DFT results

formula  space group  system  theory  remark  result
bcc Fe  Im-3m  (110) surface, 5.9 Å film  PBEsol  doubtful  density of states within about 0.2 eV of the Fermi energy 1.170 states/eV per atom
(0001)-oriented Mo2P2O surface  R-3m  6.2 Å slab  r²SCAN  -  density of states within about 0.2 eV of the Fermi energy 0.896 states/eV per atom
(010)-oriented Ni2GeSi surface  Pmc21  5.7 Å slab  PBEsol  -  density of states within about 0.2 eV of the Fermi energy 0.645 states/eV per atom
NbMoCr2N2  P4mm  (110) surface, 8.5 Å film  PBE  doubtful  density of states within about 0.2 eV of the Fermi energy 0.678 states/eV per atom
Ca2N  R-3m  -  LDA  -  density of states within about 0.2 eV of the Fermi energy 0.300 states/eV per atom; mean magnitude of the group velocity on the Fermi surface 4.587 10⁵ m/s
(001)-oriented LuNi4P2 surface  P42/mnm  3.5 Å slab  PBE  doubtful  density of states within about 0.2 eV of the Fermi energy 0.769 states/eV per atom
B2CTe  R3m  2D sheet, 4L  optB86b-vdW  -  density of states within about 0.2 eV of the Fermi energy 0.243 states/eV per atom
(110)-oriented MnFeNi2 surface  P4/mmm  7.4 Å slab  LDA  -  density of states within about 0.2 eV of the Fermi energy 1.051 states/eV per atom; electron spin polarization in an energy window around EF -37.86 %; largest local magnetic moment (spin contribution) 3.766 μ_B
SrInAl2Sb  P3m1  -  LDA  -  density of states within about 0.2 eV of the Fermi energy 0.320 states/eV per atom
TiSi  Cmmm  -  PBE  -  density of states within about 0.2 eV of the Fermi energy 0.566 states/eV per atom
(11-20)-oriented ZrVC2 surface  R-3m  9.3 Å slab  LDA  -  density of states within about 0.2 eV of the Fermi energy 0.489 states/eV per atom
CrSi2  I4/mmm  (110) surface, 10.8 Å film  PBEsol  doubtful  density of states within about 0.2 eV of the Fermi energy 0.636 states/eV per atom